Simulation summary

At the r2SCAN level, a platinum atom occupying a palladium lattice site (site 2 of 4) in Ni2Pd9Te (space group P4/mmm, #123) (substitution level 1/18) (remark: doubtful: the cells may be in different spin or electronic states, so their differences needn't come from the stated change) shows a cell length a of 3.920 angstrom, a lattice parameter c of 11.71 angstrom, a mean distance between the dopant and its 12 nearest neighbours of 2.717 angstrom and a volume change per atom of 0.639 %.

At the HSE06+D3 level, Mo2Se3Te (space group P2/m) shows a cell length a of 5.735 angstrom, a b lattice parameter of 3.318 angstrom, a lattice parameter c of 13.43 angstrom, a mass density of 7.231 g cm⁻³, a mean NN distance of 2.536 angstrom and a β (conventional cell) of 90.92 °.

At the PBEsol level, ε-tricobalt nitride shows a cell length a of 4.464 angstrom and a lattice parameter c of 4.275 angstrom.

According to HSE06, wolframite-type ScNbO4 (space group P2/c) has a cell length a of 4.807 angstrom, a b lattice parameter of 5.678 angstrom, a lattice parameter c of 5.082 angstrom and a β (conventional cell) of 91.17 °.

At the HSE06 level, Mg2GeO4 (space group Fd-3m) shows a cell length a of 8.247 angstrom. Experimentally, it has a = 8.225 Å (spinel).

According to r2SCAN, Fe substituting for Co (3-fold site) in Co5B2Si (space group Fmmm) (1 in 20) has a cell length a of 7.775 angstrom, a b lattice parameter of 7.791 angstrom, a lattice parameter c of 9.780 angstrom, a mean distance between the dopant and its 3 nearest neighbours of 2.108 angstrom and a volume change per atom of 0.166 %.

At the r2SCAN+D3(BJ) level, a lead atom occupying an antimony lattice site (site 4 of 4) in Sb4Te3 (space group C2/m, #12) (substitution level 1/24) (remark: doubtful) shows a cell length a of 7.446 angstrom, a lattice parameter c of 28.39 angstrom and a volume change per atom of 0.453 %.

According to r2SCAN, CuAg5 (space group P-3m1, #164) has a cell length a of 2.872 angstrom and a lattice parameter c of 13.77 angstrom.

At the r2SCAN level, Ba substituting for K in Cs2KRhF6 (space group Fm-3m) (1 in 4) shows a cell length a of 9.130 angstrom, a mean distance between the dopant and its 6 nearest neighbours of 2.494 angstrom and a volume change per atom of 2.300 %.

According to r2SCAN, a hafnium atom occupying a zirconium lattice site in Ir3ZrMg2 (space group P2/m, #10) (substitution level 1/8) has a cell length a of 4.479 angstrom, a b lattice parameter of 6.284 angstrom, a lattice parameter c of 7.063 angstrom, a mean distance between the dopant and its 14 nearest neighbours of 2.926 angstrom and a volume change per atom of -0.136 %.

At the r2SCAN level, Co5Ru3 (space group Cmm2, #35) shows a cell length a of 5.167 angstrom, a b lattice parameter of 8.230 angstrom and a lattice parameter c of 4.483 angstrom.

According to r2SCAN, substitutional calcium (12-fold site) in A15 tungsten (substitution level 1/32) has a cell length a of 5.076 angstrom, a mean distance between the dopant and its 12 nearest neighbours of 2.919 angstrom and a volume change per atom of 1.315 %.

At the r2SCAN level, a fluorine atom occupying an oxygen lattice site in ZnCu6O8 (space group I4/mmm, #139) (substitution level 1/16) shows a cell length a of 6.391 angstrom, a lattice parameter c of 9.041 angstrom, a mean distance between the dopant and its 3 nearest neighbours of 1.961 angstrom and a volume change per atom of 1.244 %.

According to PBEsol, Sn7Si9 (space group Cm, #8) has a cell length a of 7.239 angstrom, a b lattice parameter of 4.181 angstrom and a lattice parameter c of 27.55 angstrom.

According to HSE06, HfSi2O6 (space group C2/c, #15) has a cell length a of 9.879 angstrom, a b lattice parameter of 9.148 angstrom, a lattice parameter c of 5.383 angstrom and a β (conventional cell) of 109.2 °.

According to r2SCAN, a bismuth atom occupying an arsenic lattice site (site 2 of 2) in CaAs2 (space group P2_1/m, #11) (substitution level 1/16) has a cell length a of 4.447 angstrom, a b lattice parameter of 3.810 angstrom, a lattice parameter c of 8.491 angstrom, a mean distance between the dopant and its 2 nearest neighbours of 2.756 angstrom and a volume change per atom of 2.200 %.